Simulation summary

Q: What does GGA-PBEsol give for Sr2Ge3S8 (C2/m, No. 12)?
A: The ΔHf is -0.8 eV/atom.

Q: What does SevenNet-l3i5 (machine-learned potential) give for Mn3Cu11 (C2/m)?
A: The ΔHf is 0.1 eV/atom.

Task: estimate the r²SCAN result for ZrTa2Mo2C5 (C2/m, No. 12).
Answer: ΔHf -0.5 eV/atom

Task: estimate the SOGGA11 result for K2MnF5 (P4/mmm) (remark: not the ground state; doubtful: it includes the strain energy of another functional's geometry).
Answer: ΔHf -2.4 eV/atom

Q: What does HSE give for InGaMgO4 (R3m, No. 160)?
A: The ΔHf is -2.1 eV/atom.

Q: What does GGA-PBEsol give for Y3Si2C2 (I4/mmm, No. 139)?
A: The ΔHf is -0.5 eV/atom.

Q: What does SG4 give for Ca3Au2Mg2Sb4 (P-3m1, No. 164)?
A: The ΔHf is -0.7 eV/atom.

Q: What does r²SCAN+rVV10 give for Sr2Fe4GeP3 (Amm2, No. 38) (remark: doubtful: it includes the strain energy of another functional's geometry)?
A: The ΔHf is -0.6 eV/atom.

Task: estimate the r²SCAN result for Sr2MgAl3 (Cm, No. 8).
Answer: ΔHf -0.2 eV/atom

Task: estimate the DFT-LDA result for Cs2PbCl5Br (I4mm) (remark: doubtful: it includes the strain energy of another functional's geometry).
Answer: ΔHf -1.5 eV/atom

Q: What does WC give for LiAgC2 (P-6m2, No. 187)?
A: The ΔHf is 0.4 eV/atom.

Q: What does GGA-PBEsol give for Fe5Al2C3 (R-3m)?
A: The ΔHf is 0.0 eV/atom.

Task: estimate the r²SCAN result for TaCu (Pm-3m).
Answer: ΔHf 0.2 eV/atom

Task: estimate the HSE result for Fe2IrB3 (R32, No. 155).
Answer: ΔHf 0.2 eV/atom

Q: What does SCAN+rVV10 give for PdTeSe (Pmn21)?
A: The ΔHf is -0.3 eV/atom.

Task: estimate the BLYP result for HfV3Pb2C2 (P3m1, No. 156) (remark: doubtful: it includes the strain energy of another functional's geometry).
Answer: ΔHf -0.3 eV/atom

Task: estimate the GAM result for In2AlN2As (P3m1, No. 156).
Answer: ΔHf 0.3 eV/atom

Task: estimate the r²SCAN+D3(BJ) result for ordered Zr0.2Ti0.8Se2 (P-3m1, No. 164).
Answer: ΔHf -1.3 eV/atom

Q: What does r²SCAN+SOC give for ZrSc5Ru8In2 (P2/m) (remark: doubtful: it includes the strain energy of another functional's geometry)?
A: The ΔHf is -0.5 eV/atom.

Q: What does GGA-PBEsol give for CoCu (Amm2, No. 38)?
A: The ΔHf is 0.1 eV/atom.

Task: estimate the rev-vdW-DF2 result for MnWS2Se2 (P-3m1, No. 164).
Answer: ΔHf -0.5 eV/atom

Task: estimate the r²SCAN result for MgSc2GeO6 (P-6m2, No. 187).
Answer: ΔHf -3.0 eV/atom

Q: What does WC give for CoAu5 (Cmmm, No. 65) (remark: not the ground state; doubtful: it includes the strain energy of another functional's geometry)?
A: The ΔHf is 0.2 eV/atom.

Q: What does GGA-PBEsol give for Mo4Se3 (R-3m, No. 166)?
A: The ΔHf is 0.0 eV/atom.